Calculated properties

crystal & symmetry & theory & result \\
\hline
Na3IBr2 & Immm, No. 71 & r2SCAN+rVV10 & electron DOS mass mde 0.31 m_0; Nc at 300 K 4.4e+18 per cm³; energy separation between the two lowest conduction bands 2.17 eV; hole effective mass mh* 1.3 m_0; valence-band density-of-states effective mass 4.0 m_0; hole effective density of states (Nv) at 300 K 2e+20 per cm³ \\
Ti11MgO20 & Pm, No. 6 & r2SCAN+U & electron DOS mass mde 9.5 m_0; Nc at 300 K 7.3e+20 per cm³; ΔE to next CB (same spin) 0.00 eV; energy distance to the bottom of the conduction band of opposite spin 0.02 eV; hole effective mass mh* 12 m_0; valence-band density-of-states effective mass 7.2 m_0 \\